According to HSE06, defect complex of Sn_Ga and H near the interface of amorphous Al2O3 on amorphous InGaZnO4 (0.6 Å deep in a-InGaZnO4, measured from interface 1) (remark: one site in one model; not checked against measurements) has a binding energy (positive if bound) relative to a free H atom (Fermi level at the VBM of amorphous InGaZnO4) of 5.56 eV, a binding energy (positive if bound) relative to a free H atom (Fermi level at mid-gap of amorphous InGaZnO4) of 4.25 eV and a binding energy (positive if bound) relative to a free H atom (Fermi level at the CBM of amorphous InGaZnO4) of 2.93 eV.
At the r2SCAN level, V_O–H complex near the a-Al2O3/a-InGaZn4O7 interface (2.2 Å deep in a-InGaZn4O7, measured from interface 1) (remark: one site in one model; the passivant doesn't stay bonded at the defect; not checked against measurements) shows a binding energy (positive if bound) relative to a free H atom (charge +1 before and after) of 3.42 eV and a binding energy (positive if bound) relative to a free H atom (Fermi level at the CBM of amorphous InGaZn4O7) of 2.81 eV.
At the HSE06 level, a Ga vacancy with added H near the interface of amorphous SiO2 on amorphous InGaZnO4 (model 2) (2.4 Å into the amorphous InGaZnO4 from interface 1) (remark: one site in one model; includes a wider rearrangement of the stack; the defect moves or rebonds away from this site; not checked against measurements) shows a binding energy (positive if bound) relative to a free H atom (charge +1 before and after) of 3.78 eV.
According to HISS, defect complex of W_Ga and H near the interface of amorphous HfO2 on amorphous InGa3Zn2O8 (5.8 Å deep in a-InGa3Zn2O8, measured from interface 1) (remark: one site in one model; includes a wider rearrangement of the stack; not checked against measurements) has a binding energy (positive if bound) relative to a free H atom (charge +3 before and after) of 3.05 eV, a binding energy (positive if bound) relative to a free H atom (Fermi level at the VBM of amorphous InGa3Zn2O8) of 5.95 eV, a binding energy (positive if bound) relative to a free H atom (Fermi level at mid-gap of amorphous InGa3Zn2O8) of 4.04 eV and a binding energy (positive if bound) relative to a free H atom (Fermi level at the CBM of amorphous InGa3Zn2O8) of 2.58 eV.
At the HISS level, an As dangling bond (backed by one As, one Ga and one In) with added H near the interface of Al2O3 on As-terminated In0.5Ga0.5As(001) (in In0.5Ga0.5As, 1.3 Å from the lower As-terminated In0.5Ga0.5As(001)/Al2O3 interface (no. 2)) (remark: one site in one model; the defect moves or rebonds away from this site; a lower structure may be missing; not checked against measurements) shows a binding energy (positive if bound) relative to a free H atom (Fermi level at the VBM of In0.5Ga0.5As) of 2.99 eV.
At the r2SCAN level, an O vacancy with added H near the interface of amorphous HfO2 on amorphous InGaZn4O7 (0.6 Å into the amorphous InGaZn4O7 from interface 1) (remark: one site in one model; a nearby site is lower; a lower state of another sort isn't counted; includes a wider rearrangement of the stack; a lower structure may be missing; the passivant doesn't stay bonded at the defect; its depth differs with its charge; not checked against measurements) shows a binding energy (positive if bound) relative to a free H atom (charge +2 before and after) of 1.68 eV, a binding energy (positive if bound) relative to a free H atom (Fermi level at the VBM of amorphous InGaZn4O7) of 5.45 eV, a binding energy (positive if bound) relative to a free H atom (Fermi level at mid-gap of amorphous InGaZn4O7) of 4.79 eV and a binding energy (positive if bound) relative to a free H atom (Fermi level at the CBM of amorphous InGaZn4O7) of 4.13 eV.
At the HISS level, an O vacancy with added H near the interface of amorphous HfO2 on monolayer WSe2 (2.0 Å deep in a-HfO2, measured from interface 1) (remark: one site in one model; the defect moves or rebonds away from this site; includes a wider rearrangement of the stack; a lower structure may be missing; the passivant doesn't stay bonded at the defect; a nearby site is lower; a lower state of another sort isn't counted; an unsure charge correction; not checked against measurements) shows a binding energy (positive if bound) relative to a free H atom (Fermi level at the VBM of monolayer WSe2) of 3.55 eV and a binding energy (positive if bound) relative to a free H atom (Fermi level at mid-gap of monolayer WSe2) of 2.64 eV.
At the r2SCAN level, Ge_db + H (site back-bonded to three Ge) near the interface of a HfO2 film on a Ge(001) substrate (interface 2 (lower Ge(001) face in contact with HfO2), 0.6 Å into the Ge) (remark: one site in one model; a lower structure may be missing; not checked against measurements) shows a binding energy (positive if bound) relative to a free H atom (charge 0 before and after) of 3.14 eV, a binding energy (positive if bound) relative to a free H atom (Fermi level at the VBM of Ge) of 2.90 eV, a binding energy (positive if bound) relative to a free H atom (Fermi level at mid-gap of Ge) of 2.76 eV and a binding energy (positive if bound) relative to a free H atom (Fermi level at the CBM of Ge) of 2.63 eV.
According to r2SCAN+rVV10, Cl on S's site with added H near the interface of amorphous HfO2 on monolayer MoS2 (located in the single layer of MoS2, 1.3 Å off interface #1) (remark: one site in one model; includes a wider rearrangement of the stack; not checked against measurements) has a binding energy (positive if bound) relative to a free H atom (charge 0 before and after) of 2.77 eV and a binding energy (positive if bound) relative to a free H atom (charge -1 before and after) of 2.38 eV.
At the HSE06 level, an N dangling bond (backed by three Ga) with added H near the interface of SiO2 on the polar faces of Al0.25Ga0.75N (1.1 Å into the Al0.25Ga0.75N from its (000-1) nitrogen-face interface with SiO2 (interface 2)) (remark: one site in one model; a lower structure may be missing; not checked against measurements) shows a binding energy (positive if bound) relative to a free H atom (charge 0 before and after) of 4.96 eV, a binding energy (positive if bound) relative to a free H atom (Fermi level at the VBM of Al0.25Ga0.75N) of 4.96 eV, a binding energy (positive if bound) relative to a free H atom (Fermi level at mid-gap of Al0.25Ga0.75N) of 4.96 eV and a binding energy (positive if bound) relative to a free H atom (Fermi level at the CBM of Al0.25Ga0.75N) of 3.18 eV.
At the r2SCAN level, a Si dangling bond (backed by two O and one Si) with added H near the interface of SiO2 on Si(111) (1.4 Å deep in a-SiO2, measured from interface 1) (remark: one site in one model; a lower structure may be missing; the same calculation in HSE06 missed its lab check) shows a binding energy (positive if bound) relative to a free H atom (charge 0 before and after) of 3.84 eV, a binding energy (positive if bound) relative to a free H atom (Fermi level at the VBM of Si) of 3.51 eV, a binding energy (positive if bound) relative to a free H atom (Fermi level at mid-gap of Si) of 3.84 eV and a binding energy (positive if bound) relative to a free H atom (Fermi level at the CBM of Si) of 3.84 eV.
According to HISS, an O vacancy with added H near the interface of SiO2 on 4H-SiC(11-20) (0.6 Å deep in a-SiO2, measured from interface 1) (remark: one site in one model; the passivant doesn't stay bonded at the defect; not checked against measurements) has a binding energy (positive if bound) relative to a free H atom (charge +2 before and after) of 2.66 eV, a binding energy (positive if bound) relative to a free H atom (charge +1 before and after) of 3.62 eV, a binding energy (positive if bound) relative to a free H atom (charge 0 before and after) of 1.98 eV, a binding energy (positive if bound) relative to a free H atom (Fermi level at the VBM of 4H-SiC) of 3.29 eV, a binding energy (positive if bound) relative to a free H atom (Fermi level at mid-gap of 4H-SiC) of 2.11 eV and a binding energy (positive if bound) relative to a free H atom (Fermi level at the CBM of 4H-SiC) of 3.55 eV.
At the r2SCAN level, W on In's site with added H near the interface of amorphous Al2O3 on bixbyite In2O3(001) (6.6 Å into the bixbyite In2O3 from interface 1) (remark: one site in one model; the passivant doesn't stay bonded at the defect; not checked against measurements) shows a binding energy (positive if bound) relative to a free H atom (charge +3 before and after) of 2.19 eV and a binding energy (positive if bound) relative to a free H atom (charge +2 before and after) of 1.70 eV.
According to r2SCAN+rVV10, a dangling bond on twofold Al-coordinated O with H added near the interface between amorphous Al2O3 and a MoS2 monolayer (1.8 Å deep in a-Al2O3, measured from interface 1) (remark: one site in one model; a lower structure may be missing; not checked against measurements) has a binding energy (positive if bound) relative to a free H atom (Fermi level at the VBM of monolayer MoS2) of 5.03 eV, a binding energy (positive if bound) relative to a free H atom (Fermi level at mid-gap of monolayer MoS2) of 4.17 eV and a binding energy (positive if bound) relative to a free H atom (Fermi level at the CBM of monolayer MoS2) of 3.30 eV.
At the HISS level, V_O–H complex near the a-HfO2/a-In3GaZn2O8 interface (6.4 Å deep in a-In3GaZn2O8, measured from interface 1) (remark: one site in one model; the passivant doesn't stay bonded at the defect; not checked against measurements) shows a binding energy (positive if bound) relative to a free H atom (charge +1 before and after) of 3.55 eV.
At the HSE06 level, an O vacancy with added H near the interface of amorphous Al2O3 on β-Ga2O3(-201) (1.1 Å into the β-Ga2O3 from interface 1) (remark: one site in one model; the passivant doesn't stay bonded at the defect; its depth differs with its charge; not checked against measurements) shows a binding energy (positive if bound) relative to a free H atom (Fermi level at the VBM of β-Ga2O3) of 5.46 eV and a binding energy (positive if bound) relative to a free H atom (Fermi level at mid-gap of β-Ga2O3) of 3.36 eV.
At the HSE06 level, an O vacancy with added H near the interface of La-doped HfO2/SiO2 on Si(001) (0.2 Å into the amorphous HfO2 from interface 2, the first interface of SiO2 with HfO2) (remark: one site in one model; includes a wider rearrangement of the stack; a lower structure may be missing; the passivant doesn't stay bonded at the defect; its depth differs with its charge; not checked against measurements) shows a binding energy (positive if bound) relative to a free H atom (Fermi level at the VBM of Si) of 2.40 eV and a binding energy (positive if bound) relative to a free H atom (Fermi level at mid-gap of Si) of 1.83 eV.
According to HISS, a Ga dangling bond (backed by three N) with added H near the interface of Al2O3 on Al0.25Ga0.75N(0001) (0.8 Å into the Al0.25Ga0.75N from its (0001) gallium-face interface with Al2O3 (interface 1)) (remark: one site in one model; a lower structure may be missing; the passivant doesn't stay bonded at the defect; the defect moves or rebonds away from this site; not checked against measurements) has a binding energy (positive if bound) relative to a free H atom (charge +1 before and after) of 0.96 eV and a binding energy (positive if bound) relative to a free H atom (Fermi level at the VBM of Al0.25Ga0.75N) of 3.72 eV.
At the r2SCAN level, an O vacancy complexed with added hydrogen near the interface of a Si4O5N2 film with its Si(001) substrate (0.3 Å deep in a-Si4O5N2, measured from interface 1) (remark: one site in one model; not checked against measurements) shows a binding energy (positive if bound) relative to a free H atom (charge 0 before and after) of 1.91 eV, a binding energy (positive if bound) relative to a free H atom (Fermi level at the VBM of Si) of 2.41 eV and a binding energy (positive if bound) relative to a free H atom (Fermi level at mid-gap of Si) of 2.03 eV.
At the HISS level, an N dangling bond (backed by two Si) with added H near the interface of nitrided SiO2 on Si0.75Ge0.25(110) strained to Si (depth in Si0.75Ge0.25 = 0.2 Å, relative to interface 2) (remark: one site in one model; the defect moves or rebonds away from this site; a lower structure may be missing; the same calculation in HSE06 missed its lab check) shows a binding energy (positive if bound) relative to a free H atom (charge 0 before and after) of 3.51 eV, a binding energy (positive if bound) relative to a free H atom (Fermi level at the VBM of Si0.75Ge0.25) of 3.10 eV, a binding energy (positive if bound) relative to a free H atom (Fermi level at mid-gap of Si0.75Ge0.25) of 3.51 eV and a binding energy (positive if bound) relative to a free H atom (Fermi level at the CBM of Si0.75Ge0.25) of 3.51 eV.
According to HSE06, V_O–H complex near the a-HfO2/a-In2O3 interface (1.0 Å deep in a-HfO2, measured from interface 1) (remark: one site in one model; a lower structure may be missing; the passivant doesn't stay bonded at the defect; a nearby site is lower; a lower state of another sort isn't counted; its depth differs with its charge; not checked against measurements) has a binding energy (positive if bound) relative to a free H atom (Fermi level at the VBM of amorphous In2O3) of 5.35 eV, a binding energy (positive if bound) relative to a free H atom (Fermi level at mid-gap of amorphous In2O3) of 4.33 eV and a binding energy (positive if bound) relative to a free H atom (Fermi level at the CBM of amorphous In2O3) of 3.32 eV.
At the HSE06 level, an O vacancy with added H near the interface of amorphous HfO2 on amorphous InGaZnO4 (1.1 Å into the amorphous HfO2 from interface 1) (remark: one site in one model; includes a wider rearrangement of the stack; not checked against measurements) shows a binding energy (positive if bound) relative to a free H atom (charge +1 before and after) of 4.23 eV.
At the HSE06 level, a Ge dangling bond (backed by three Ge) with added H near the interface of GeO2 on Ge(001) (model 2) (depth in Ge = 2.3 Å, relative to interface 1) (remark: one site in one model; a lower structure may be missing; not checked against measurements) shows a binding energy (positive if bound) relative to a free H atom (charge 0 before and after) of 3.13 eV, a binding energy (positive if bound) relative to a free H atom (Fermi level at the VBM of Ge) of 3.11 eV, a binding energy (positive if bound) relative to a free H atom (Fermi level at mid-gap of Ge) of 2.78 eV and a binding energy (positive if bound) relative to a free H atom (Fermi level at the CBM of Ge) of 2.44 eV.
At the HSE06 level, V_O–H complex near the a-Al2O3/a-In3GaZn2O8 interface (1.3 Å deep in a-In3GaZn2O8, measured from interface 1) (remark: one site in one model; a nearby site is lower; a lower state of another sort isn't counted; a lower structure may be missing; the passivant doesn't stay bonded at the defect; includes a wider rearrangement of the stack; not checked against measurements) shows a binding energy (positive if bound) relative to a free H atom (Fermi level at the VBM of amorphous In3GaZn2O8) of 5.64 eV, a binding energy (positive if bound) relative to a free H atom (Fermi level at mid-gap of amorphous In3GaZn2O8) of 4.50 eV and a binding energy (positive if bound) relative to a free H atom (Fermi level at the CBM of amorphous In3GaZn2O8) of 3.37 eV.
At the r2SCAN level, a Si dangling bond (backed by three N) with added H near the interface of SiO2 on Si3N4 (model 2) (5.4 Å deep in a-Si3N4, measured from interface 1) (remark: one site in one model; a lower structure may be missing; not checked against measurements) shows a binding energy (positive if bound) relative to a free H atom (charge 0 before and after) of 3.66 eV and a binding energy (positive if bound) relative to a free H atom (Fermi level at the VBM of amorphous Si3N4) of 2.62 eV.
According to HSE06, a Ge dangling bond (backed by two Ge and one Si) with added H near the interface of SiO2 on relaxed Si0.25Ge0.75(001) (depth in Si0.25Ge0.75 = 0.5 Å, relative to interface 2) (remark: one site in one model; a lower structure may be missing; this method missed its lab check) has a binding energy (positive if bound) relative to a free H atom (charge 0 before and after) of 3.27 eV, a binding energy (positive if bound) relative to a free H atom (Fermi level at the VBM of Si0.25Ge0.75) of 3.27 eV, a binding energy (positive if bound) relative to a free H atom (Fermi level at mid-gap of Si0.25Ge0.75) of 2.87 eV and a binding energy (positive if bound) relative to a free H atom (Fermi level at the CBM of Si0.25Ge0.75) of 2.45 eV.
According to r2SCAN, an N dangling bond (backed by three Si) with added H near the interface of Si3N4 on Si(111) (5.1 Å into the amorphous Si3N4 from interface 1) (remark: one site in one model; a lower structure may be missing; not checked against measurements) has a binding energy (positive if bound) relative to a free H atom (Fermi level at the VBM of Si) of 3.18 eV, a binding energy (positive if bound) relative to a free H atom (Fermi level at mid-gap of Si) of 2.80 eV and a binding energy (positive if bound) relative to a free H atom (Fermi level at the CBM of Si) of 2.42 eV.
According to r2SCAN, an O vacancy with added H near the interface of amorphous Al2O3 on amorphous InGa3Zn2O8 (5.2 Å into the amorphous Al2O3 from interface 1) (remark: one site in one model; a lower structure may be missing; the passivant doesn't stay bonded at the defect; not checked against measurements) has a binding energy (positive if bound) relative to a free H atom (charge +2 before and after) of 1.48 eV, a binding energy (positive if bound) relative to a free H atom (Fermi level at the VBM of amorphous InGa3Zn2O8) of 4.51 eV and a binding energy (positive if bound) relative to a free H atom (Fermi level at mid-gap of amorphous InGa3Zn2O8) of 3.66 eV.
At the HSE06 level, an O vacancy with added H near the interface of orthorhombic Hf0.5Zr0.5O2(100) on amorphous SiO2 (d = 0.7 Å from interface 1, in the o-Hf0.5Zr0.5O2 region) (remark: one site in one model; the passivant doesn't stay bonded at the defect; its depth differs with its charge; not checked against measurements) shows a binding energy (positive if bound) relative to a free H atom (charge +2 before and after) of 1.11 eV.
At the r2SCAN level, an N dangling bond (backed by two Si) with added H near the interface of Si2N2O on Si(001) (3.2 Å into the amorphous Si2N2O from interface 2) (remark: one site in one model; a lower structure may be missing; not checked against measurements) shows a binding energy (positive if bound) relative to a free H atom (Fermi level at the VBM of Si) of 4.70 eV, a binding energy (positive if bound) relative to a free H atom (Fermi level at mid-gap of Si) of 4.32 eV and a binding energy (positive if bound) relative to a free H atom (Fermi level at the CBM of Si) of 3.94 eV.
At the r2SCAN level, a Si dangling bond (backed by two Si and one Ge) with added H near the interface of HfO2/SiO2 on Si0.5Ge0.5(001) strained to Si (0.6 Å into Si0.5Ge0.5 from interface 1 (top (001) face of Si0.5Ge0.5, in contact with SiO2)) (remark: one site in one model; a lower structure may be missing; the same calculation in HSE06 missed its lab check) shows a binding energy (positive if bound) relative to a free H atom (charge 0 before and after) of 3.46 eV, a binding energy (positive if bound) relative to a free H atom (Fermi level at the VBM of Si0.5Ge0.5) of 3.46 eV, a binding energy (positive if bound) relative to a free H atom (Fermi level at mid-gap of Si0.5Ge0.5) of 3.35 eV and a binding energy (positive if bound) relative to a free H atom (Fermi level at the CBM of Si0.5Ge0.5) of 3.14 eV.
According to HISS, V_O–H complex near the a-Al2O3/a-SiO2 interface (1.2 Å deep in a-Al2O3, measured from interface 1) (remark: one site in one model; not checked against measurements) has a binding energy (positive if bound) relative to a free H atom (charge +1 before and after) of 3.84 eV, a binding energy (positive if bound) relative to a free H atom (charge 0 before and after) of 2.10 eV and a binding energy (positive if bound) relative to a free H atom (Fermi level at the CBM of amorphous Al2O3) of 4.32 eV.